Q: What does r2SCAN on HSE06 geometries give for a Pd-on-Hf substitution (Pd_Hf) in monoclinic hafnium oxide (space group P2₁/c, no. 14) (charge +1, spin 1/2, about C1 symmetry, nucleus: O with 3 Hf at 2.03 to 2.16 Å, 2.94 Å from the atom with the most spin)?
A: The ¹⁷O quadrupolar coupling constant CQ is -1.20 MHz and the Voronoi atomic spin population ρ is 0.041 electrons.

Q: What does ωB97M-V//ωB97X-D3(BJ) give for the gas-phase dissociation Se(NH2)(NEt2)⁻ → Se(NEt2)⁻ + NH2 (remark: not checked against measurements; the ion is at best metastable)?
A: The D(0 K) is 0.58 eV.

Task: estimate the optB88-vdW//rev-vdW-DF2 result for the reaction Ir(CH2CHCHCH2)Cp(g) + 1/2 CH3CH(CH3)OH(g) → Ir(s) + CpH(g) + CH2CHCHCH2(g) + 1/2 CH3C(CH3)O(g) (remark: this method missed its lab check, putting depositions too far uphill).
Answer: ΔE_elec of reaction -0.38 eV, Gibbs reaction energy at 200 °C, all gases at 1 bar each -1.40 eV, Gibbs reaction energy at 300 °C, all gases at 1 bar each -1.60 eV and Gibbs reaction energy at 400 °C, all gases at 1 bar each -1.79 eV

Task: estimate the HSE06 hybrid DFT result for a vacancy–Hf defect pair (V_Al–Hf_Al) in alpha-alumina (charge 0, spin 1, about C1 symmetry, nucleus: O with 4 Al at 1.85 to 2.10 Å, 5.55 Å from the atom with the most spin).
Answer: atomic p spin population ρp (PAW sphere) 0.124 electrons

Q: What does r2SCAN meta-GGA give for an O atom (bonded to 1 Ga and 2 Zn; 3.63 Å from the defect) at interstitial H (charge +1; as a hydroxyl; nearest metals Ga at 2.2 Å, Zn at 2.3 Å, Zn at 2.3 Å, Zn at 2.7 Å and Zn at 2.8 Å) in amorphous oxide with a metal composition of In:Ga:Zn = 1:3:6 (remark: such values missed their lab check; a learned potential made the glass; includes a lasting rearrangement of the glass)?
A: The NQCC C_Q for ¹⁷O is 5.54 MHz and the quadrupolar asymmetry is 0.81.

Q: What does r2SCAN ΔSCF on r2SCAN+rVV10 geometries give for an O atom (in C12H21O5Ti; bonded to C and Ti; accepting an H bond from O; one of 2 alike) of the adsorbed product of the step O-Ti(C5Me5)(OMe)2* + O3 → O-Ti(OMe)2(C5Me5O3)* (earlier: Ti(C5Me5)(OMe)3 binds at O-H and loses OMe as MeOH) on (101) surface of α-cristobalite SiO₂ with a single-silanol density of 4.9 nm⁻² (adsorbed at a surface density of 0.61 × 10¹⁴ per cm²) (remark: not checked against measurements; the product may have lower forms)?
A: The core-level O 1s binding-energy shift (relative to O bonded to C and Ti in gaseous Ti(C5Me5)(OMe)3) is 0.92 eV, the initial-state part of the O 1s shift (relative to O bonded to C and Ti in gaseous Ti(C5Me5)(OMe)3) is 1.58 eV and the final-state (screening) part of the O 1s shift (relative to O bonded to C and Ti in gaseous Ti(C5Me5)(OMe)3) is -0.66 eV.

Q: What does HISS give for interstitial H near the interface of amorphous Al2O3 on β-Ga2O3(-201) (0.2 Å into the β-Ga2O3 from interface 1, bonded to 1 O at charge +1, bonded to 3 Al at charge -1) (remark: one site in one model; its depth differs with its charge; the same calculation in HSE06 missed its lab check)?
A: The thermodynamic transition level ε(+1/-1) relative to the β-Ga₂O₃ VBM is 5.19 eV.

Q: What does HSE06 on r2SCAN geometries give for an O atom (bonded to 2 Ga; to 3 Ga without the defect; 3.16 Å from the defect) at interstitial H (charge -1; as a hydroxyl; nearest metals Ga at 2.4 Å, Ga at 2.4 Å, Ga at 2.9 Å, Ga at 3.3 Å and Ga at 3.4 Å) in glassy Ga₂O₃ (remark: such values missed their lab check; a learned potential made the glass; metals trap two of the electrons; includes a lasting rearrangement of the glass; the sign means little, as η is near 1)?
A: The NQCC C_Q for ¹⁷O is -5.37 MHz.

Task: estimate the r2SCAN+rVV10 result for initially bare NbN(100), after replacing 10.3 N per nm² by O (0.78 nm² cell) (remark: a rebuilt layer, which a real surface needn't reach).
Answer: electronic work function 4.00 eV and work function change upon surface modification 0.83 eV

Q: What does r2SCAN+rVV10//rev-vdW-DF2 give for Ru(CH3C(CH)CHC(CH2)CH3) adsorbed on Ru(10-15) precovered with 13.3 O per nm² (cell cross-section 1.35 nm^2) (remark: the same calculation in rev-vdW-DF2 missed its lab check on clean surfaces; the layer rearranges into a higher form than its reference, and a lower one may exist; the search may have missed a lower arrangement of the layer)?
A: The formation energy w.r.t. Ru(s) + CH₄(g) + H₂(g) is 7.57 eV.

Task: estimate the r2SCAN + T-matrix result for an Ir-on-Si substitution (Ir_Si) in β-silicon nitride (charge state +1) (remark: not checked against measurements; the defect's scattering is probably a little low; a charged defect's resonance can depend on the cell's size; this method makes the pure crystal's conductivity far too high).
Answer: frequency of the lowest phonon-scattering resonance, sharp or broad, determined from scattering phase shifts 2.5 THz

Task: estimate the r2SCAN+rVV10 result for the reaction Ga* + 3 F* + PMe3(g) → Ga vacancy + GaF3(PMe3)(g) at a top Ga atom (originally bonded to 5 F) on amorphous-state GaF₃ (1.39 nm^2 surface supercell) (remark: not checked against measurements; one site of one small amorphous model).
Answer: net reaction energy per atom removed 1.26 eV